Calculated properties

## olivine-type CoCaSiO₄
DFT-r2SCAN results
density: 3.72 g/cm³
energy above competing phases: 30 meV/atom
cohesive energy: 5.91 eV/atom